When the (10-10) surface of Mg$_3$Ir$_2$PtIn$_3$ (#189) (d$_{slab}$ = 6.6 Å) is calculated with GGA-PBEsol (remark: doubtful), the electronic density of states near the Fermi level (within about 0.2 eV) is 0.523 states/eV per atom.
When the V$_{\mathrm{Cr}}^{0}$ defect in Tl$_2$Cr$_2$PbO$_8$ (#166) (26-atom host supercell) is calculated with r²SCAN+rVV10, the calculated largest gap near E$_F$ is 1.526 eV and the calculated energy separation between the highest filled and lowest empty states is 1.526 eV.
When the Mg$_{\mathrm{i}}^{0}$ defect in Mg$_3$Zr (#123) (32-atom host supercell) is calculated with HSE, the electronic density of states near the Fermi level (within about 0.4 eV) is 0.448 states/eV per atom.
When a (111) film of TaH2 (about 10 Å thick) is calculated with GGA-PBEsol, the E$_{vac}$ − E$_F$ is 4.2 eV.
We ran r²SCAN+D3(BJ) on the (100) surface of Sc$_2$AlN$_3$ (#11) (d$_{slab}$ = 10.6 Å) and found that its E$_{vac}$ − E$_F$ is 3.6 eV.
When SrCoNi$_2$ (#166) is calculated with mBEEF, the net magnetization is 0.6 μ_B/atom.
We ran TASK on the (010) surface of AuCuF6 (P21/c) (5.5 Å film) and found that its ionization energy is 9.2 eV.
We ran HSE on the (11-20) surface of BaCaAs2 (P-6m2) (7.1 Å film) (remark: doubtful: the cells may differ in a second way, such as a distortion that only some of them made, so their differences needn't come from the stated change) and found that its E$_{vac}$ − E$_F$ is 2.9 eV.
When the V$_{\mathrm{Si}}^{0}$ defect (site 2 of 2) in SnSi$_2$Ge$_3$ (#115) (24 atoms per supercell, pure elements as reference) is calculated with r²SCAN, the defect formation energy is 1.9 eV.
When the In$_{\mathrm{i}}^{0}$ defect in MoZnInF$_6$ (#149) (27-atom host supercell) is calculated with PBEsol+DMFT, the largest persistent d-electron local moment in the paramagnet is 2.874 μB and the maximum instantaneous local moment of a d shell is 2.963 μB.
We ran r²SCAN on the Mo$_{\mathrm{Nb}}$ defect in Ta$_2$NbCN$_2$ (#156) (sublattice concentration 1/4) and found that its a-axis lattice constant is 2.965 Å, its c lattice constant is 8.607 Å, its average distance from the dopant site to its 6 nearest neighbors is 2.232 Å and its ΔV/V (per-atom volumes) is -0.807 %.
When In$_2$CuAu$_3$Sn$_3$ (#156) is calculated with GGA-PBEsol, the electronic density of states near the Fermi level (within about 0.2 eV) is 0.329 states/eV per atom.